DFT results

[MGGAC] Au2Cu2Sn (space group P4/mbm): density of states N(E) averaged over approximately EF ± 0.4 eV = 0.258 states/eV per atom
[BLYP] ReKBr6 (space group R-3, No. 148), Mn dopant on a Re site (Mn(Re)), 1 in 4 (remark: doubtful): net magnetic moment of the simulation cell (spin only) = 8.118 μB, largest local magnetic moment (spin contribution) = 3.032 μB
[r²SCAN0] TaTlFr2O4 (space group Imm2, No. 44): calculated widest gap in the density of states around EF = 5.777 eV, calculated energy separation between the highest filled and lowest empty states = 5.777 eV
[HSE03] Pd3Eu, thin film exposing the (111) face, about 7 Å thick: density of states N(E) averaged over approximately EF ± 0.2 eV = 0.537 states/eV per atom, spin polarisation in the vicinity of the Fermi level = 17.68 %, largest local magnetic moment (spin contribution) = 6.920 μB
[v2-sregTM] Al4P3As (space group Amm2, No. 38), neutral vacancy on the P sublattice (V(P)) (site 2 of 4), 32-atom cell (remark: doubtful): net magnetic moment of the simulation cell (spin only) = 0.325 μB, largest local magnetic moment (spin contribution) = 0.033 μB
[r²SCAN+D3(BJ)] 2H-MoSe2 (space group P63/mmc, No. 194), Ge dopant on a Mo site (Ge(Mo)), 1 in 8 (remark: doubtful: the moment doesn't fit the electron count, so bands are partly filled on this k-mesh): calculated energy separation between the highest filled and lowest empty states = 0.000 eV
[MS1] LaAu4ZnAl2 (space group R-3m), Sn substituting for Zn, 1 in 4: density of states N(E) averaged over approximately EF ± 0.4 eV = 0.388 states/eV per atom
[rigid-ion Morse (force field)] TiSi3O8 (space group P3m1, No. 156): V/N = 18.5 Å³/atom